formula; system; theory; remark; result
glassy InGaZnO₄; "O atom (bonded to 1 In and 3 Zn; to 2 In and 2 Zn without the defect; 2.50 Å from the defect) at an O vacancy holding two H (charge 0; as two H on metals; the missing O was bonded to 1 In and 2 Ga; nearest metals Ga at 2.0 Å, Ga at 2.0 Å, In at 2.4 Å, Zn at 2.9 Å and Zn at 3.0 Å)"; DFT-r2SCAN; "such values missed their lab check; a learned potential made the glass"; "¹⁷O QCC (C_Q) 2.65 MHz; asymmetry parameter η of the electric field gradient tensor 0.39"
amorphous indium gallium zinc oxide with an atomic ratio of In:Ga:Zn = 4:2:3; O atom (bonded to 1 In, 2 Ga and 1 Zn at 1.89 to 2.45 Å), quenched structure 2, no defects; HSE06 on r²SCAN geometries; "such values missed their lab check; a learned potential made the glass; the sign means little, as η is near 1"; ¹⁷O QCC (C_Q) -1.92 MHz
amorphous indium gallium zinc oxide with an atomic ratio of In:Ga:Zn = 1:3:6; "O atom (bonded to 1 In, 1 Ga and 1 Zn; 3.67 Å from the defect) at an O vacancy (charge 0; the missing O was bonded to 1 In, 1 Ga and 1 Zn; nearest metals Ga at 1.7 Å, In at 1.8 Å, Zn at 2.5 Å, Zn at 3.3 Å and Zn at 3.5 Å)"; DFT-r2SCAN; "such values missed their lab check; a learned potential made the glass"; "¹⁷O QCC (C_Q) 5.04 MHz; asymmetry parameter η of the electric field gradient tensor 0.40"
amorphous indium gallium zinc oxide with an atomic ratio of In:Ga:Zn = 5:1:6; "O atom (neighbours Zn at 1.92 Å (which has 5 O), In at 2.04 Å (6 O), In at 2.09 Å (6 O); 3.72 Å from the defect) at interstitial H (charge -1; as H on metal; nearest metals Zn at 1.7 Å, Zn at 1.8 Å, In at 2.6 Å, In at 2.9 Å and Ga at 3.0 Å)"; LAK on r²SCAN geometries; "such values missed their lab check; a learned potential made the glass; usually not the lowest form at this charge"; "¹⁷O QCC (C_Q) 3.85 MHz; asymmetry parameter η of the electric field gradient tensor 0.53"
amorphous In-Zn oxide (In:Zn = 1:5); "O atom (bonded to 1 In and 4 Zn; 3.38 Å from the defect) at an O vacancy (charge +2; the missing O was bonded to 4 Zn; nearest metals Zn at 1.9 Å, Zn at 2.0 Å, Zn at 2.1 Å, Zn at 2.5 Å and Zn at 2.9 Å)"; LAK on r²SCAN geometries; "such values missed their lab check; a learned potential made the glass; the sign means little, as η is near 1"; ¹⁷O QCC (C_Q) -2.31 MHz
amorphous ternary oxide containing indium and gallium in a mole ratio of 1 to 2; "O atom (bonded to 2 In and 1 Ga; 3.30 Å from the defect) at an O vacancy holding two H (charge 0; as two H on metals; the missing O was bonded to 4 Ga; nearest metals Ga at 1.6 Å, Ga at 2.1 Å, Ga at 2.3 Å, Ga at 2.3 Å and Ga at 3.2 Å)"; LAK on r²SCAN geometries; "such values missed their lab check; a learned potential made the glass"; ¹⁷O QCC (C_Q) 4.00 MHz
amorphous indium gallium zinc oxide with an atomic ratio of In:Ga:Zn = 4:1:1; O atom (bonded to 3 In at 2.05 to 2.08 Å), quenched structure 1, no defects; HSE06 on r²SCAN geometries; "such values missed their lab check; a learned potential made the glass"; ¹⁷O QCC (C_Q) 6.79 MHz